Computed values

tetragonal Pd₂PtMg (P4/mmm, No. 123)
functional: HSE12s
density of states within about 0.2 eV of the Fermi level: 0.587 states/eV per atom
mean Fermi velocity: 5.375 10⁵ m/s
shear modulus (Hill average): 49.27 GPa
Young's modulus (Hill average): 133.6 GPa
elastic constant C11: 190.2 GPa
elastic constant C12: 128.9 GPa